DFT results

[HSE06] hafnium dioxide [Pca21], vacancy–Al defect pair (V_O–Al_Hf), charge 0, spin 1/2, on the O site with 4 Hf at a mean 2.18 Å, about C1 symmetry, nucleus: O with 3 Hf at 2.04 to 2.15 Å, 5.09 Å from the atom with the most spin (remark: the electron may be partly the host's own): ¹⁷O isotropic hyperfine coupling constant = -9.85 MHz, anisotropic ¹⁷O hyperfine coupling constant b (A∥ = a + 2b) = -1.73 MHz, ¹⁷O quadrupole coupling constant = 2.10 MHz, EFG asymmetry parameter η = 0.28, Voronoi atomic spin population ρ = 0.012 electrons, spin-up minus spin-down s occupation in the atom's PAW sphere = 0.001 electrons